We ran r²SCAN+rVV10 on a free-standing (100) film of 6 cation layers cut from polar orthorhombic (Pca21) HfO2 (polar axis c, 1×2 cell, bare, doped with 1 Mg for Hf and 1 O vacancy per 51 Å² cell, dopants in the middle layers) (remark: not checked against measurements; the doped film is only metastable; includes a rearrangement of a face) and found that its magnesium dissolution energy (rock-salt MgO in, monoclinic HfO2 out) is 1.693 eV per Mg and its absolute change in vacuum-level offset upon doping is 0.23 eV.
We ran one-shot HSE06 on r²SCAN+rVV10 orbitals and geometries on an unsupported (001) nanosheet comprising 6 cationic layers of m-ZrO2 (P21/c) (p(2×1), clean surfaces, 1 substitutional Mg at Zr sites with 1 O vacancy per 54 Å² cell, dopants in the surface cation layer) (remark: not checked against measurements) and found that its magnesium dissolution energy (rock-salt MgO in, monoclinic ZrO2 out) is 0.094 eV per Mg.
When a (10-10)-cut slab of B4 (wurtzite, P63mc) ZnO with 6 cationic layers and vacuum on both sides (p(2×1), clean surfaces, 1 Mg on Zn sites per 34 Å², dopants in the central layers) is calculated with r²SCAN+rVV10 (remark: not checked against measurements), the solution energy (taking up rock-salt MgO and giving off wurtzite ZnO) is 0.247 eV per Mg and the absolute change in vacuum-level offset upon doping is 0.00 eV.